First-principles data

r2SCAN meta-GGA run on Ti₈CN₂ (space group C2/m), dilute Hf dopant finished: solution energy of Hf on the Ti site = -0.13 eV, E_sol(Hf_Ti) at the solubility limit = -0.06 eV, Hf_Ti defect relaxation volume ΔV_rel = 4.0 Å³